compound & space group & system & method & remark & substitution energy [eV] \\
\hline
CaZn2Sb2 & No. 164 & Sb-site As (As_Sb), substitution level 1/12 & PBEsol & - & -0.43 \\
Pt4S3Se5 & P3m1 & Fe substituting for Pt (site 4 of 4), 1 in 12 & PET-OMat-S (machine-learned potential) & doubtful: it includes the strain energy of another functional's geometry & 0.55 \\
HfSTe & - & Te-site Bi (Bi_Te) in a sheet, substitution level 1/12 & PBEsol & doubtful & 1.46 \\
GaAlO3 & No. 148 & Ga-site Si (Si_Ga), substitution level 1/8 & PBE & - & 0.94 \\